{"compound": "AlHf2", "space_group": "I4/mcm, no. 140", "system": "neutral vacant hafnium site (VHf), under hafnium-rich conditions", "method": "r2SCAN meta-GGA", "unrelaxed E_form [eV]": 4.18}
{"compound": "Sr2InTaO6", "space_group": "P21/c", "system": "neutral Ta vacancy, Ta-rich", "method": "r2SCAN meta-GGA", "unrelaxed E_form [eV]": 19.88, "total magnetic moment change ΔM [μ_B]": 1}
{"compound": "SnCuZr", "space_group": "Pnma, no. 62", "system": "neutral vacant copper site (VCu), under copper-rich conditions", "method": "r2SCAN meta-GGA", "unrelaxed E_form [eV]": 0.72, "total magnetic moment change ΔM [μ_B]": 0.0}
{"compound": "Ta6BaO16", "space_group": "Amm2, no. 38", "system": "neutral vacant tantalum site (VTa), 2b lattice site, (x, y, z) = (0.5, 0, 0.41), Ta-rich chemical potential limit", "method": "r2SCAN meta-GGA", "unrelaxed E_form [eV]": 20.24, "total magnetic moment change ΔM [μ_B]": 1.1}